Computed values

Within DFT (r2SCAN), SnTaNbO$_6$ in Cm, no. 8 (ε$_{biax}$ = -0.5% in the (001) plane) is found to have a volume per atom of 14.8 Å3/atom.
AuCuAl$_2$Se$_4$ in I$\bar{4}$, no. 82 was studied in DFT (r2SCAN), where its volume per atom equals 22.9 Å3/atom.
Within DFT (PBEsol), Ti2NbNi in Cmmm (remark: doubtful: it relaxed to a cell whose proportions differ from the given one's by over 8%) is found to have a volume per atom of 14.9 Å3/atom.
La$_3$FeSb in P4mm, no. 99 was studied in HISS, where its volume per atom equals 29.1 Å3/atom.
LaNiCuGa in R3m, no. 160 was studied in DFT (r2SCAN), where its volume per atom equals 18.9 Å3/atom.
Zr2Sn in I4/mmm was studied in hybrid DFT (HSE06), where its volume per atom equals 22.3 Å3/atom.
Within Stillinger-Weber (force field), ordered ZnSe$_{0.25}$Te$_{0.75}$ in P3m1, no. 156 is found to have a volume per atom of 26.9 Å3/atom.
Within hybrid DFT (HSE06), NaBaYWO$_6$ in F$\bar{4}$3m, no. 216 is found to have a volume per atom of 14.2 Å3/atom.
Within MS-PBEl, CsKLa$_2$O$_4$ in P$\bar{6}$m2, no. 187 is found to have a volume per atom of 20.4 Å3/atom.
Cd$_3$Hg$_3$S$_2$Se$_4$ in P3m1, no. 156 was studied in vdW-DF3-opt1, where its volume per atom equals 27.4 Å3/atom.
Within vdW-DF2, PbGe8Si3 in P3m1 is found to have a volume per atom of 26.6 Å3/atom.
HfNi$_2$Si$_2$ in I4/mmm, no. 139 was studied in r2SCAN+rVV10, where its volume per atom equals 13.2 Å3/atom.
Li2Ba2ZrSe4S in Cm was studied in DFT (PBEsol), where its volume per atom equals 24.9 Å3/atom.
ScAl2N3 in Immm was studied in TM, where its volume per atom equals 9.4 Å3/atom.
Within DFT (r2SCAN), W3SiGe5 in C2 is found to have a volume per atom of 14.8 Å3/atom.
CoPt$_2$ in C2/m, no. 12 was studied in MACE-MPA-0 (machine-learned potential), where its volume per atom equals 14.3 Å3/atom.
Within DFT-LDA, ordered CdSe$_{0.5}$Te$_{0.5}$ in R3m, no. 160 is found to have a volume per atom of 30.1 Å3/atom.
Li$_4$Sr$_3$SnGeN$_6$ in Cm, no. 8 was studied in SevenNet-0 (machine-learned potential), where its volume per atom equals 14.1 Å3/atom.
Within mBEEF, Co$_3$NiMn$_4$ in Im$\bar{3}$m, no. 229 is found to have a volume per atom of 11.7 Å3/atom.
Within BEEF-vdW, WNbTe4 in Cm, #8 is found to have a volume per atom of 27.4 Å3/atom.
Within DFT (r2SCAN), TlAgS in P-6m2 is found to have a volume per atom of 24.4 Å3/atom.
Within DFT (r2SCAN), NaC$_2$S$_2$ in C2/m, no. 12 is found to have a volume per atom of 22.0 Å3/atom.
CuHg$_2$GaTe$_2$SeS in P1, no. 1 was studied in DFT (PBEsol), where its volume per atom equals 26.6 Å3/atom.
V4InGaC2 in P-6m2 was studied in hybrid DFT (HSE06), where its volume per atom equals 12.3 Å3/atom.